Computed values

* CsCl-type potassium fluoride: PET-MAD-S 1.6 (machine-learned potential) enthalpy of formation -2.90 eV atom⁻¹ [observed: KF (Fm-3m): formation enthalpy = -2.916 eV/atom (from solid metal and gaseous halogen)]
* (11-20) GaBP2 surface (P3m1), 5.2 Å thick layer: HSE06 hybrid DFT surface formation energy 0.69 J/m2
* Ca3PdNi (P2_1/m): r2SCAN meta-GGA shortest interatomic distance 2.246 Å
* U2O2Te (I4/mmm): DFT (PBEsol) lattice constant a 3.878 Å, unit-cell edge length c 12.15 Å [observed: a = 3.96, c = 12.5 Å (tetragonal)]